According to r2SCAN+U+rVV10, AgFeCl6 (silver iron chloride) (R3) has a ρ_calc of 3.28 g/cm³ and an energy above the convex hull of competing phases of 39 meV per atom.